{"compound": "P(010) deposited on CaTe(100)", "method": "r2SCAN+rVV10 with HSE06 band edges", "valence band discontinuity ΔEv (positive if higher in P) [eV]": 0.221, "conduction band discontinuity ΔEc (positive if higher in P) [eV]": -1.41}
{"compound": "Sn(100) on Ti5Si3(0001), lattice match 3", "method": "r2SCAN+rVV10", "work of separation per unit area [J/m2]": 2.48, "smallest cross-interface atomic separation [Å]": 2.73, "contact potential difference Φ(Sn) − Φ(Ti5Si3) [eV]": 1.19}
{"compound": "bcc W(110) on ThO2(111), lattice match 2", "method": "r2SCAN+rVV10", "remark": "this method failed a lab check: work of separation", "work of separation per unit area [J/m2]": 1.48}
{"compound": "Sn(110) on Y5Si3(10-10)", "method": "r2SCAN+rVV10", "work of separation per unit area [J/m2]": 2.33, "smallest cross-interface atomic separation [Å]": 2.69, "contact potential difference Φ(Sn) − Φ(Y5Si3) [eV]": 1.57}
{"compound": "molybdenum in aluminum at 600 K", "method": "r2SCAN", "misfit volume ΔV [Å³]": -2.62}
{"compound": "P-3m1 Ge2As2Te5(0001) on R-3c Al2O3(0001)", "method": "r2SCAN+rVV10 with HSE06 band edges", "valence band discontinuity ΔEv (positive if higher in Ge2As2Te5) [eV]": 1.90, "conduction band discontinuity ΔEc (positive if higher in Ge2As2Te5) [eV]": -5.85}
{"compound": "KNdTe2(10-14) on NdPdBi(100)", "method": "r2SCAN+rVV10", "work of separation per unit area [J/m2]": 1.26, "smallest cross-interface atomic separation [Å]": 2.89, "interface dipole potential [eV]": -0.594}
{"compound": "F-43m Li2AgSb(110) on I-42d CuInSe2(110)", "method": "r2SCAN+rVV10 with HSE06 band edges", "valence band discontinuity ΔEv (positive if higher in Li2AgSb) [eV]": 1.18, "conduction band discontinuity ΔEc (positive if higher in Li2AgSb) [eV]": 1.10}
{"compound": "Au(111) on K3AuO(110)", "method": "r2SCAN+rVV10", "smallest cross-interface atomic separation [Å]": 3.16, "interface dipole potential [eV]": 3.23}
{"compound": "AcH2(111) on BaCu2S2(101)", "method": "r2SCAN+rVV10", "smallest cross-interface atomic separation [Å]": 2.89, "interface dipole potential [eV]": -0.742}
{"compound": "SrMg(110) on Au(111), lattice match 3", "method": "r2SCAN+rVV10", "work of separation per unit area [J/m2]": 2.42, "smallest cross-interface atomic separation [Å]": 2.60, "contact potential difference Φ(SrMg) − Φ(Au) [eV]": -2.27}
{"compound": "ThTe(110) on MoP(10-11), lattice match 2", "method": "r2SCAN+rVV10", "work of separation per unit area [J/m2]": 2.69, "smallest cross-interface atomic separation [Å]": 2.85, "contact potential difference Φ(ThTe) − Φ(MoP) [eV]": -1.76}
{"compound": "Al2Pt2Sr", "space_group": "I4/mmm", "method": "r2SCAN", "ε_misfit (best symmetry-preserving match on diamond(001)) [%]": 14.9, "smallest supercell area lattice-matched to diamond(001) within 2% [Å²]": 158, "misfit strain ε on the diamond(001) substrate (optimal simple match with symmetry preserved) [%]": 14.9, "ε_misfit (best simple match on diamond(001)) [%]": 14.9}
{"compound": "In0.25Al0.75Sb/In0.75Ga0.25As0.875Sb0.125 on AlSb(001)", "method": "HSE06+SOC", "remark": "a layer has next to no gap", "conduction band discontinuity ΔEc (positive if higher in In0.75Ga0.25As0.875Sb0.125) [eV]": -1.44, "valence band discontinuity ΔEv (positive if higher in In0.25Al0.75Sb) [eV]": 0.119, "calculated band gap of In0.25Al0.75Sb [eV]": 1.35, "calculated band gap of In0.75Ga0.25As0.875Sb0.125 [eV]": 0.0281}
{"compound": "Al0.6875In0.3125As/AlAs heterojunction, pseudomorphic on Al0.6875In0.3125As(110)", "method": "HSE06+SOC", "conduction band discontinuity ΔEc (positive if higher in AlAs) [eV]": -0.113, "valence band discontinuity ΔEv (positive if higher in Al0.6875In0.3125As) [eV]": 0.117, "calculated band gap of Al0.6875In0.3125As [eV]": 1.88, "calculated band gap of AlAs [eV]": 1.89}
{"compound": "Al5CuZr2", "space_group": "Pbam", "method": "r2SCAN", "calculated energy band gap [eV]": 0.0}